Ca1 Ge2 Ni2 in I4/mmm, r2SCAN-optimized geometry
functional: r²SCAN + Boltzmann transport with a constant relaxation time
remark: this method missed its lab check on Hall coefficients for a constant mean free path
ordinary low-field Hall coefficient RH for B ∥ a at 295 K (negative for electrons): 1.40 ×10⁻¹⁰ m³/C
low-field ordinary RH (295 K, H ∥ c): 0.505 ×10⁻¹⁰ m³/C
ordinary RH at 295 K (low-field limit, directional average, negative if electron-like): 1.10 ×10⁻¹⁰ m³/C